DFT results

With LAK on r2SCAN geometries, we obtain for an O atom (bonded to 2 Ga and 1 Zn; 3.03 Å from the defect) at an O vacancy holding one H (charge -1; as H on metal; the missing O was bonded to 1 Ga and 2 Zn; nearest metals Ga at 1.8 Å, Zn at 2.1 Å, In at 2.5 Å, Zn at 3.0 Å and Zn at 3.4 Å) in InGaZnO4 in the amorphous state (remark: such values missed their lab check; a learned potential made the glass; metals trap two of the electrons, and in HSE06 such forms are almost never as stable as charge +1; includes a lasting rearrangement of the glass) a ¹⁷O NMR quadrupolar coupling parameter C_Q of 4.97 MHz.